First-principles data

Q: What does DFT (r2SCAN) give for Cu2InGaS4 (I-42m)?
A: The ρ_calc is 4.60 g/cm³, the signed distance to the hull of all other phases (positive above) is 3 meV atom⁻¹ and the cohesive energy is 3.78 eV per atom.

Task: estimate the DFT (PBEsol) result for TiV8 (P-3m1).
Answer: ρ_calc 6.31 g/cm³, signed distance to the hull of all other phases (positive above) 34 meV atom⁻¹ and DOS at the Fermi level 1.77 per eV per atom

Task: estimate the r2SCAN+rVV10 result for Cs5KAsI3 (P21/c).
Answer: ρ_calc 3.73 g/cm³, signed distance to the hull of all other phases (positive above) 40 meV atom⁻¹ and cohesive energy 2.46 eV per atom

Q: What does r2SCAN+rVV10 give for CaTm4OsTe4 (I4/m)?
A: The ρ_calc is 8.29 g/cm³, the signed distance to the hull of all other phases (positive above) is 151 meV atom⁻¹ and the DOS at the Fermi level is 0.21 per eV per atom.